Calculated properties

At the a collision-limit estimate on ωB97M(2)//PBE0-D3(BJ) level, the gas-phase reaction Ti(NMe2)3(StBu) → Ti(NMe2)3 + StBu (remark: not checked against measurements) shows a log10 of the upper-bound first-order rate constant (s⁻¹) in the high-pressure limit at 200 °C of -18.4, a log10 of the upper-bound first-order rate constant (s⁻¹) in the high-pressure limit at 300 °C of -11.7 and a log10 of the upper-bound first-order rate constant (s⁻¹) in the high-pressure limit at 400 °C of -7.0.
According to a collision-limit estimate on ωB97M-V//PBE0-D3(BJ), the gas-phase reaction Ti(NH2)(NMe2)3 → Ti(NMe2)3 + NH2 (remark: not checked against measurements) has a log10 of the upper-bound first-order rate constant (s⁻¹) in the high-pressure limit at 200 °C of -22.6, a log10 of the upper-bound first-order rate constant (s⁻¹) in the high-pressure limit at 300 °C of -15.7 and a log10 of the upper-bound first-order rate constant (s⁻¹) in the high-pressure limit at 400 °C of -10.8.